DFT results

[r2SCAN+rVV10] CaSi2O8H6 in P1, triclinic: net magnetization = 0.00 μ_B/atom